{"compound": "monoclinic ordered In₀.₂₅Al₀.₇₅N", "space_group": "Cm, no. 8", "method": "r2SCAN meta-GGA", "phonon contribution to the Helmholtz free energy (T = 50 K) [meV/atom]": 88, "phonon contribution to the Helmholtz free energy (T = 100 K) [meV/atom]": 87, "phonon contribution to the Helmholtz free energy (T = 200 K) [meV/atom]": 82, "phonon contribution to the Helmholtz free energy (T = 298 K) [meV/atom]": 71, "phonon contribution to the Helmholtz free energy (T = 600 K) [meV/atom]": 8, "phonon contribution to the Helmholtz free energy (T = 1000 K) [meV/atom]": -129}
{"compound": "monoclinic Al₇BN₈", "space_group": "Cm, no. 8", "method": "r2SCAN meta-GGA", "specific isochoric heat capacity cv at T = 298 K [J g⁻¹ K⁻¹]": 0.744}
{"compound": "hexagonal ordered W₀.₇₅Mo₀.₂₅S₂", "space_group": "P-6m2, no. 187", "method": "r2SCAN and r2SCAN+rVV10", "n (E ⊥ c)": 3.682, "refractive index for light polarized along the c axis": 2.349}
{"compound": "rhombohedral RbUBr₆", "space_group": "R-3, no. 148", "method": "r2SCAN+rVV10", "avg. on-site spring constant k of Rb [N/m]": 11, "avg. on-site spring constant k of U [N/m]": 294, "avg. on-site spring constant k of Br [N/m]": 64}
{"compound": "Ag2ScAlO4", "space_group": "P-3m1", "system": "at 300 K", "method": "r2SCAN meta-GGA", "upper cut-off frequency enclosing 50% of the integrated spectral thermal conductivity κ(ω) for 100 nm grains [1/cm]": 145, "upper cut-off frequency enclosing 90% of the integrated spectral thermal conductivity κ(ω) for 100 nm grains [1/cm]": 339}
{"compound": "monoclinic Fe(TeO₃)F", "space_group": "P2₁/c, no. 14", "system": "calculated at 300 K", "method": "r2SCAN+U", "lattice thermal conductivity κL [W/mK]": 4.9, "monoisotopic lattice thermal conductivity [W/mK]": 4.9, "lattice thermal conductivity at a grain size of 100 nm [W/mK]": 3.2, "thermal diffusivity of the lattice [mm²/s]": 2.0, "isochoric volumetric heat capacity [MJ/(m³ K)]": 2.43, "heat-capacity-weighted anharmonic phonon linewidth as a percentage of frequency": 1.8}
{"compound": "Cu2ZnIn2S5", "space_group": "Cm", "method": "r2SCAN meta-GGA", "avg. on-site spring constant k of Cu [N/m]": 57, "avg. on-site spring constant k of Zn [N/m]": 102, "avg. on-site spring constant k of In [N/m]": 157, "avg. on-site spring constant k of S [N/m]": 144}
{"compound": "KNaV2O6", "space_group": "C2/c", "method": "r2SCAN meta-GGA", "ε_inf": 3.09, "ionic contribution to the dielectric constant": 3.61, "index of refraction": 1.76, "optical anisotropy Δn": 0.179, "reflectivity below the band gap": 0.076, "electronic polarizability αe [Å³ per formula unit]": 14.6}
{"compound": "GaP3O9", "space_group": "P21/c", "method": "r2SCAN meta-GGA", "remark": "without LO-TO splitting", "highest optical phonon frequency at Γ [1/cm]": 1338}
{"compound": "orthorhombic BaPdS₂", "space_group": "Cmcm, no. 63", "method": "r2SCAN+rVV10", "avg. on-site spring constant k of Ba [N/m]": 60, "avg. on-site spring constant k of Pd [N/m]": 185, "avg. on-site spring constant k of S [N/m]": 111}
{"compound": "Gd2Ti2O7", "space_group": "C2/m", "method": "r2SCAN meta-GGA", "remark": "without LO-TO splitting", "highest optical phonon frequency at Γ [1/cm]": 850}
{"compound": "SrAu4Cd2", "space_group": "I4/mmm", "method": "PBEsol with spin–orbit coupling", "superconducting critical temperature Tc at μ* = 0.10 [K]": 0.00, "superconducting critical temperature Tc at μ* = 0.16 [K]": 0.00}
{"compound": "tetragonal TiSnO₄", "space_group": "I-4m2, no. 119", "system": "free carriers (electrons)", "method": "r2SCAN with spin–orbit coupling", "peak relaxation-time-normalized power factor at room temperature [×10¹⁰ W/(m K² s)]": 11, "peak relaxation-time-normalized power factor at 600 K [×10¹⁰ W/(m K² s)]": 21, "peak relaxation-time-normalized power factor at 900 K [×10¹⁰ W/(m K² s)]": 30}
{"compound": "tetragonal NiCuZn₂", "space_group": "P4/mmm, no. 123", "method": "r2SCAN meta-GGA", "superconducting critical temperature Tc at μ* = 0.10 [K]": 0.00, "superconducting critical temperature Tc at μ* = 0.16 [K]": 0.00}
{"compound": "CoGeO3", "space_group": "C2/c", "method": "r2SCAN+U", "rms displacement of Co along the a axis at 298 K [Å]": 0.083, "rms displacement of Co along the b axis at 298 K [Å]": 0.071, "√⟨u_c²⟩ of Co at 298 K [Å]": 0.069, "rms displacement of Ge along the a axis at 298 K [Å]": 0.063, "rms displacement of Ge along the b axis at 298 K [Å]": 0.067, "√⟨u_c²⟩ of Ge at 298 K [Å]": 0.064}
{"compound": "trigonal BaSr₂Bi₂", "space_group": "P-3m1, no. 164", "method": "r2SCAN+rVV10", "ω_max [1/cm]": 138, "highest Γ-point LO phonon wavenumber [1/cm]": 135, "phonon band centre [1/cm]": 80, "Debye characteristic temperature from the first moment of the phonon spectrum [K]": 153, "largest phonon DOS gap [1/cm]": 0, "zero-point vibrational energy (ZPVE) [meV/atom]": 14.8}
{"compound": "orthorhombic BaAl₄O₇", "space_group": "Pmn2₁, no. 31", "method": "r2SCAN meta-GGA", "largest ωLO among the polar modes [1/cm]": 979}
{"compound": "orthorhombic Rb₂BeF₄", "space_group": "Pnma, no. 62", "method": "r2SCAN meta-GGA", "NLO coefficient d_powder [pm/V]": 0.00, "d_max for E(2ω) ∥ E(ω) [pm/V]": 0.00}
{"compound": "Sr2Ca2P2O", "space_group": "I4/mmm", "method": "r2SCAN meta-GGA", "centroid of the Sr-projected phonon DOS [1/cm]": 106, "centroid of the Ca-projected phonon DOS [1/cm]": 205, "centroid of the P-projected phonon DOS [1/cm]": 200, "centroid of the O-projected phonon DOS [1/cm]": 355}
{"compound": "monoclinic Cu₂HgGeSeS₃", "space_group": "Cm, no. 8", "method": "r2SCAN meta-GGA", "rms displacement of Cu along the a axis at 298 K [Å]": 0.126, "rms displacement of Cu along the b axis at 298 K [Å]": 0.134, "√⟨u_c²⟩ of Cu at 298 K [Å]": 0.133, "rms displacement of Hg along the a axis at 298 K [Å]": 0.133, "rms displacement of Hg along the b axis at 298 K [Å]": 0.150, "√⟨u_c²⟩ of Hg at 298 K [Å]": 0.145}
{"compound": "triclinic Sc₂S₃", "space_group": "P-1, no. 2", "method": "r2SCAN meta-GGA", "mean atomic volume [Å3/atom]": 21.5}
{"compound": "orthorhombic CsLi₂Cl₃", "space_group": "Pbcn, no. 60", "method": "r2SCAN+rVV10 and r2SCAN", "Fröhlich coupling constant α for electrons": 3.82, "binding energy of the electron polaron [meV]": 96, "e⁻ polaron eff. mass [m0]": 1.0, "dimensionless Fröhlich hole–phonon coupling constant": 9.88, "average longitudinal optical (LO) phonon energy [meV]": 24}
{"compound": "orthorhombic Ca₂BiNbO₆", "space_group": "Cmc2₁, no. 36", "method": "r2SCAN meta-GGA", "remark": "signs depend on the cell's orientation", "purely electronic Pockels coefficient r23 [pm/V]": 0.42, "purely electronic Pockels coefficient r13 [pm/V]": 0.41, "purely electronic Pockels coefficient r33 [pm/V]": -0.64, "purely electronic Pockels coefficient r42 [pm/V]": 0.37, "purely electronic Pockels coefficient r51 [pm/V]": 0.36}
{"compound": "monoclinic Ba₂SnOF₆", "space_group": "Cc, no. 9", "method": "r2SCAN meta-GGA", "phonon contribution to the Helmholtz free energy (T = 50 K) [meV/atom]": 44, "phonon contribution to the Helmholtz free energy (T = 100 K) [meV/atom]": 41, "phonon contribution to the Helmholtz free energy (T = 200 K) [meV/atom]": 25, "phonon contribution to the Helmholtz free energy (T = 298 K) [meV/atom]": 0.0, "phonon contribution to the Helmholtz free energy (T = 600 K) [meV/atom]": -118, "phonon contribution to the Helmholtz free energy (T = 1000 K) [meV/atom]": -333}
{"compound": "orthorhombic LaTiTaO₆", "space_group": "Pna2₁, no. 33", "method": "r2SCAN meta-GGA", "remark": "signs depend on the cell's orientation", "piezo constant e15 [C/m2]": 0.19, "piezo constant e24 [C/m2]": -0.06, "piezo constant e31 [C/m2]": 0.18, "piezo constant e32 [C/m2]": 0.06, "piezo constant e33 [C/m2]": 3.42}
{"compound": "orthorhombic W₂NiB₂", "space_group": "Immm, no. 71", "method": "r2SCAN meta-GGA", "plasma frequency ωp [eV]": 3.5, "root-mean-square Fermi velocity [×10⁶ m/s]": 0.40, "spin-summed Fermi-level DOS [per eV per atom]": 0.31, "total e–ph coupling constant": 0.27, "λtr": 0.30, "phonon energy ħω where cumulative λtr(ω) reaches λtr/2 [meV]": 21}
{"compound": "beta-Si3N4", "space_group": "P63/m", "system": "electrons", "method": "PBEsol on HSE06 bands", "charge-carrier drift mobility μ at a temperature of 300 K [cm² V⁻¹ s⁻¹]": 210, "μw (300 K) [cm² V⁻¹ s⁻¹]": 130, "diffusion coefficient D at room temperature [cm²/s]": 5.4, "transport relaxation time τ at room temperature [fs]": 59, "percent of resistivity from LA and TA phonons (rounded to the nearest 5%)": 30, "conductivity effective mass at room temperature [m0]": 0.49}
{"compound": "tetragonal NdSF", "space_group": "P4/nmm, no. 129", "method": "r2SCAN meta-GGA", "phonon contribution to the Helmholtz free energy (T = 50 K) [meV/atom]": 39, "phonon contribution to the Helmholtz free energy (T = 100 K) [meV/atom]": 37, "phonon contribution to the Helmholtz free energy (T = 200 K) [meV/atom]": 22, "phonon contribution to the Helmholtz free energy (T = 298 K) [meV/atom]": -2, "phonon contribution to the Helmholtz free energy (T = 600 K) [meV/atom]": -118, "phonon contribution to the Helmholtz free energy (T = 1000 K) [meV/atom]": -331}
{"compound": "rhombohedral PdPt₃Se₈", "space_group": "R-3m, no. 166", "method": "r2SCAN with spin–orbit coupling", "remark": "The undoped crystal's own electrons and holes change the coefficient by 10 μV/K or more up to 10²⁰ per cm³ at 300 K, up to 10²⁰ at 600 K and up to 10²¹ at 900 K, and the second set's often at heavier doping and lower temperature too. Those values, of which some even have their sign reversed, hang on the overlap, and on giving electrons and holes the same relaxation time. r2SCAN can close a real gap. HSE06 gives these bands a gap of 0.06 eV", "undoped electrical conductivity over relaxation time along the a axis at room temperature [×10¹⁸ per Ω m s]": 6.7, "undoped electrical conductivity over relaxation time along the a axis at 600 K [×10¹⁸ per Ω m s]": 11, "undoped electrical conductivity over relaxation time along the a axis at 900 K [×10¹⁸ per Ω m s]": 17, "intrinsic electrical conductivity in the c direction divided by the relaxation time at room temperature [×10¹⁸ per Ω m s]": 9.9, "intrinsic electrical conductivity in the c direction divided by the relaxation time at 600 K [×10¹⁸ per Ω m s]": 14, "intrinsic electrical conductivity in the c direction divided by the relaxation time at 900 K [×10¹⁸ per Ω m s]": 18}
{"compound": "monoclinic BaSn₃S₄", "space_group": "Pm, no. 6", "method": "r2SCAN and r2SCAN+rVV10", "remark": "signs depend on the cell's orientation", "purely electronic Pockels coefficient r33 [pm/V]": 1.95, "purely electronic Pockels coefficient r62 [pm/V]": -1.31, "purely electronic Pockels coefficient r23 [pm/V]": -0.75, "purely electronic Pockels coefficient r42 [pm/V]": -0.89, "purely electronic Pockels coefficient r11 [pm/V]": -0.96, "purely electronic Pockels coefficient r31 [pm/V]": -0.16}
{"compound": "rhombohedral ScAlO₃", "space_group": "R-3, no. 148", "method": "r2SCAN meta-GGA", "remark": "without LO-TO splitting", "highest optical phonon frequency at Γ [1/cm]": 709}
{"compound": "triclinic SrRuF₆", "space_group": "P-1, no. 2", "method": "r2SCAN meta-GGA", "net magnetization [Bohr magnetons per atom]": 0.00}